Computed values

DFT (PBEsol) gives Pd16S7 (I-43m) (r2SCAN structure) a ρ₀λ product (constant mean free path approximation) of 26.3 ×10⁻¹⁶ Ω m².
B2GP-PLYP-D3(BJ)//ωB97X-D3(BJ) predicts that dissociative ionization of gaseous SnF4(CO) by electron impact to give SnF4 + CO⁺ + 2 e⁻ (remark: not checked against measurements) has a 0 K thermochemical threshold energy of 14.28 eV.
ωB97M-V without VV10//ωB97X-D3(BJ) gives gaseous TeCl(OiPr) (name: chloro(isopropoxo)tellurium) a dipole moment of 2.19 D.
harmonic transition-state theory on r2SCAN+rVV10//rev-vdW-DF2 predicts that the reaction MoOCl4* + SiI3* → MoOCl3* + SiClI3* on the Si-terminated Mo3Si(110) surface (remark: the same calculation in rev-vdW-DF2 missed its lab check on barriers) has a base-10 logarithm of the per-site forward rate constant in s⁻¹ at 200 °C and unit coverages of -0.5, a base-10 logarithm of the per-site forward rate constant in s⁻¹ at 300 °C and unit coverages of 1.9, a base-10 logarithm of the per-site forward rate constant in s⁻¹ at 400 °C and unit coverages of 3.5 and a log10(k_rev/s⁻¹) at 300 °C, per site at unit coverages of -0.1.
r2SCAN ΔSCF predicts that the H–H complex (H_i–H_i) in ZrSiO4 (I41/amd) (charge 0, atom: O with 1 Si at 1.63 Å and 2 Zr at 2.16 to 2.25 Å, 2.2 Å from the defect) (remark: such values missed their lab check) has an O 1s core-level shift (CLS) referenced to the ideal bulk crystal of 0.14 eV, an initial-state O 1s binding-energy shift with respect to the pristine crystal of 0.18 eV and a screening contribution to the O 1s binding-energy shift with respect to the pristine crystal of -0.04 eV.
r2SCAN-D4/SMD//B3LYP-D4 gives the breaking of the Si-N bond in a cluster model of SiCN, Si(NH2)3-N(CH3)SiH3, on reaction with F⁻ in the aqueous phase (3 further explicit waters, etchant at 1 mol/L, associative path) (remark: this method missed its lab check) a relative free energy of the product complex (PC) at 25 °C, with the sum of the isolated reactants set to zero of -4.5 kJ mol⁻¹.
harmonic transition-state theory on optB88-vdW//rev-vdW-DF2 predicts that the reaction BH2N(C(CH3)(NCH3))(CH3)* → BHN(C(CH3)(NCH3))(CH3)* + H* on Ni(111) (remark: the same calculation in rev-vdW-DF2 missed its lab check on barriers) has a log10(k1/s⁻¹), forward step, T = 200 °C of 11.9, a log10(k1/s⁻¹), forward step, T = 300 °C of 12.2, a log10(k1/s⁻¹), forward step, T = 400 °C of 12.5, a log10(k_rev/s⁻¹) at 300 °C, per site at unit coverages of 10.2 and a log10 of the reactive uptake coefficient per gas-surface collision at T = 300 °C of 0.0.
HSE06 hybrid DFT gives a stack of SiO2 on Si(001) under 1.5% biaxial tension (interface 2) (remark: one small model of the interface; this method missed its lab check) a VBO, Si relative to a-SiO2, Ev(Si) − Ev(a-SiO2) of 4.28 eV and an electron barrier height from the Si CBM to the amorphous SiO2 CBM of 2.32 eV.